DFT results

* baddeleyite-type HfO₂, Ni_Hf center, net spin moment: 2 μB for charge -2, 1 μB for charge -3: r2SCAN (remark: such energies were too low in their lab check) vertical optical ionization energy, electron to the conduction band, initial charge state -3 1.73 eV
* gaseous W(NH2O)(OH)Cl2: PW6B95-D3(BJ)//ωB97X-D3(BJ) (remark: the singlet is spin-contaminated, so the true gap may be twice this; strong spin-orbit coupling is left out) energy of the singlet state with respect to the triplet state 29.1 kJ/mol
* amorphous InGaZnO4 (cooled at 270 K/ps), Zn atom (bonded to 3 O; to 4 O without the defect; 1.83 Å from the defect) at an O vacancy (charge 0; the missing O was bonded to 1 In, 1 Ga and 2 Zn; nearest metals Zn at 1.8 Å, Ga at 1.9 Å, In at 2.0 Å, Zn at 2.5 Å and Zn at 3.7 Å): r2SCAN (remark: not checked against measurements; a learned potential made the glass; with the core hole its sign may differ) initial-state chemical shift of the Zn 1s binding energy from its mean in the defect-free film 0.58 eV, initial-state contribution to the Zn 1s binding energy shift, referenced to the same atom with no defect present 0.65 eV
* C [Fd3̄m, No. 227], O_C-v_C, charge -2, spin 1, about Cs symmetry, nucleus: O with 2 C at 1.40 Å, part of the defect, 2.39 Å from the atom with the most spin: r2SCAN on HSE06 geometries CQ(¹⁷O) -13.0 MHz, spin-up minus spin-down electron count in the atom's Voronoi cell 0.021 electrons
* clean copper (100) surface, ordered monolayer of the phosphonic acid C6H7O3P (R-PO(OH)2 → RPO3H* + ½ H2, R = phenyl), grafting density 4.51 molecules/nm², 2 per simulation cell: optB88-vdW on rev-vdW-DF2 geometries (remark: not checked against measurements) monolayer formation energy per molecule from the uncoated substrate and the vapor (negative values favorable) -2.24 eV
* the gas-phase ion-pair formation e⁻ + BCl2(OiPr) → BCl2⁻ + OiPr⁺ (rearranged) + e⁻: r2SCAN-D4//ωB97X-D3(BJ) (remark: not checked against measurements) thermochemical threshold Eth(0 K) 10.14 eV
* second transition state in the aqueous cleavage of the Si-O bond of Si(OSiH3)F2-OSiH3 (a cluster model of SiO2) by two HF, 3 further explicit waters, etchant at 1 mol/L, its parts already together, associative path; at this point: 2 H transfers: ωB97M-V/SMD//B3LYP-D4 WBI(Si–O_leaving) 0.45, IAO-derived charge of the silicon center 2.02 e, q_IAO(leaving O) -0.90 e
* Mn-doped antipolar orthorhombic Pbca ZrO₂ with 6.25% Mn on the cation sites and 3.12% charge-compensating O vacancies on the O sites, stress-free, Zr₃₀Mn₂O₆₂ SQS supercell, one configuration: r2SCAN+rVV10 volume per cation 33.70 Å^3, M_tot per cell (spin only, FM start) 10 Bohr magnetons
* the reaction HCOOH* → CHOH* + O* on Mo(110) precovered with 8.9 Cl per nm², 1.12 nm² cell: harmonic transition-state theory on rev-vdW-DF2 (remark: this method missed its lab check on clean surfaces' barriers; the layer rearranges into a higher form than its reference, and a lower one may exist; any barrier to entering the layer is left out) log₁₀ of the reaction probability per gas-surface collision at 300 °C, without blocking by the layer -7.5
* H/Si(100)-(2×1) at 1 ML coverage (one H on each dimerized Si), band of the rock of CH3 bonded to N (the 2nd highest in wavenumber of 3 such; 2 modes per cell) at the reacting site after the step Si-H* + HfCp(NMe2)3 → Si-Hf(C5H5)(NMe2)2* + HNMe2, simulation cell of 1.2 nm²: r2SCAN+rVV10 (remark: the product may have lower forms) ω_harm (intensity-weighted mean) 1145 cm-1, harmonic frequency with H replaced by D 923 cm-1
* monolayer WSe2 on a polar monolayer of α-In2Se3-type In2S3, 2×2 on √3×√3 cells, rotated by 30°, the polar layer strained to fit, the polar layer's dipole away from WSe2, which lies on its sixfold side: HSE06 on r2SCAN+rVV10 geometries (remark: not checked against measurements) valence band maximum relative to the vacuum above (at K in the supercell's folded zone) -5.486 eV, fraction of the VBM probability density in layer 1 from the bottom 0.00 %, fraction of the VBM probability density in layer 2 from the bottom 100 %, CBM at Γ of the folded supercell Brillouin zone, referenced to the top vacuum level -5.325 eV, fraction of the CBM probability density in layer 1 from the bottom 88 %, fraction of the CBM probability density in layer 2 from the bottom 12 %
* gas-phase DEA reaction SnFI₃ + e⁻ → SnI₃ + F⁻: r2SCAN-D4//ωB97X-D3(BJ) (remark: not checked against measurements) thermochemical threshold Eth(0 K) 1.10 eV
* freestanding ZrO₂ membrane with (110) faces and 8 cation layers, derived from the monoclinic P21/c polymorph, NH₃ coverage of 3 per 39 Å² on each side: LDA on r2SCAN+rVV10 geometries (remark: not checked against measurements; some molecules are loosely bound and turn easily; sensitive to the arrangement of H) magnitude of the vacuum-level offset between the two faces 0.00 eV
* polar orthorhombic (Pca21) ZrO2 with Mg on 3.12% of the cation sites and Mo on 3.12% of the cation sites, stress-free, one quasi-random Zr30MgMoO64 cell, single domain, axis 1 the long one and 3 along the polarization as counted from fluorite: HSE06 (remark: not checked against measurements) elastic stiffness constant C11 259 GPa, elastic stiffness constant C22 370 GPa, elastic stiffness constant C33 369 GPa, elastic stiffness constant C23 114 GPa, elastic stiffness constant C13 63 GPa, elastic stiffness constant C12 94 GPa
* Mo5 cluster adsorbed on clean RuO₂(110), most stable isomer not lying flat on the surface: PBEsol (remark: the slab's magnetism may be an artefact) minimum intra-cluster Mo-Mo bond length 2.60 Å, minimum distance to surface O atoms 1.89 Å, total Bader charge of the cluster 5.11 e, Hirshfeld-partitioned net spin moment on the supported cluster 0.0 Bohr magnetons, cluster adhesion energy referenced to the unrelaxed gas-phase cluster in its supported shape (positive means bound) 20.89 eV
* hydroxylated α-Al2O3(0001), with 15.3 bridging OH per nm², C atom (in C2H6In; bonded to 3 H and In; one of 2 alike) of the adsorbed product of the step O-H* + InMe3 → O-InMe2* + CH4, coverage 0.73 per nm²: r2SCAN on r2SCAN+rVV10 geometries (remark: the product may have lower forms) ground-state Bader charge of C -0.41 e, C Bader charge (core-hole state, incl. hole charge) -1.21 e, Bader electron gain ΔN of the adsorbate in response to core ionization (overestimates the transferred charge) 0.15, CLS_max − CLS_min for C 1s over like atoms (initial state) 0.06 eV
* amorphous SiO₂ containing one OH for every six silicon atoms (simulated as Si₃₆O₇₅H₆), reaction Si-OH + NH3 → Si-NH2 + H2O of one molecule with one Si-OH bond, at a representative 1.61 Å Si–O bond, with the attacked Si coordinated by 4 O, and the leaving O by 1 H and 1 Si at 119° to that bond: r2SCAN+rVV10 (remark: the glass is a bond-switching model) zero-point contribution to the precursor-state energy (referenced to the gas-phase molecule and pristine glass) 0.15 eV, zero-point vibrational energy (ZPVE) correction to the saddle-point energy relative to the free molecule and the gas-free glass 0.04 eV, zero-point contribution to the reaction energy (referenced to the isolated molecule and the empty glass, by-product in the gas phase) -0.03 eV
* [CeF₂(H₂O)₆]²⁺(aq), snub disphenoid, spin singlet: ωB97M-V/SMD//B3LYP-D4 with 12 explicit outer waters summed IAO partial charge of the outer waters 0.63 e
* an O vacancy with added F near the interface of amorphous Al2O3 on amorphous SiO2, 0.6 Å into the amorphous Al2O3 from interface 1: HSE06 (remark: one site in one model; this method missed its lab check) isotropic Al-27 hyperfine coupling constant of the atom with the largest spin density, charge state 0 593.3 MHz
* isolated Co adatom on the bare TiC(100) surface: transition-state theory on rev-vdW-DF2 with r2SCAN+rVV10's prefactor (remark: the same calculation in r2SCAN+rVV10 missed its lab check on barriers) per-path rate constant for hopping in the lowest-barrier direction at 25 °C 2e+08 s⁻¹, per-path rate constant for hopping in the lowest-barrier direction at 100 °C 1.5e+09 s⁻¹, per-path rate constant for hopping in the lowest-barrier direction at 250 °C 1.5e+10 s⁻¹, per-path rate constant for hopping in the lowest-barrier direction at 400 °C 5.3e+10 s⁻¹
* polar orthorhombic (Pca21) Hf0.5Zr0.5O2 with Zn on 3.12% of the cation sites and compensating vacancies on 1.56% of the O sites, (001) film at -2% biaxial strain, one quasi-random Zr16Hf15ZnO63 cell, single domain, axis 1 the long one and 3 along the polarization as counted from fluorite: r2SCAN+rVV10 (remark: not checked against measurements) elastic stiffness constant C44 88 GPa, elastic stiffness constant C55 94 GPa, elastic stiffness constant C66 138 GPa
* CdTe [F4̄3m, No. 216], N substituting for Te at an intrinsic stacking fault (ISF) on (111), in the q = -1 charge state: r2SCAN net atomic charge of N from Bader analysis, site nearest the fault plane -1.33 e, nearest-neighbor distance of N on the site nearest the fault plane 2.193 Å, Bader charge on N in the bulk-like region far from the fault -1.32 e, shortest bond length of N in the bulk-like region away from the fault 2.192 Å
* isolated neutral Mg–Cr atom pair, lowest state found, V(r)/(Z_1Z_2e²/4πε_0r): scalar-relativistic r2SCAN (remark: not checked against measurements) interatomic screening function at 0.45 Å separation 0.0902, interatomic screening function at 0.5 Å separation 0.0733, interatomic screening function at 0.6 Å separation 0.0510, interatomic screening function at 0.7 Å separation 0.0378, interatomic screening function at 0.8 Å separation 0.0287, interatomic screening function at 0.9 Å separation 0.0214
* the reaction AlH3(N(CH3)3)* → AlH3* + N(CH3)3* on Al-terminated θ-CuAl2(001) precovered with 1.1 acac per nm², 1.83 nm² cell, acac: acetylacetonate: harmonic transition-state theory on RPBE//rev-vdW-DF2 (remark: only an estimate, as no saddle converged; may be too fast, as any rise to the separated fragments isn't counted) log₁₀ of the forward rate constant kf (s⁻¹) at 200 °C 7.0, log₁₀ of the forward rate constant kf (s⁻¹) at 300 °C 8.1, log₁₀ of the forward rate constant kf (s⁻¹) at 400 °C 8.9, log₁₀ of the reaction probability per gas-surface collision at 300 °C, without blocking by the layer -3.5